First-principles data

GGA-PBE predicts that Y2Mn3Fe in C2/m has a formation enthalpy of 0.06 eV/atom.
r²SCAN predicts that Na2HPO4 in P2_1 has a formation enthalpy of -2.17 eV/atom. Experimentally, Na2HPO4 (P21/m) has a formation enthalpy of -417.4 kcal/mol (298 K).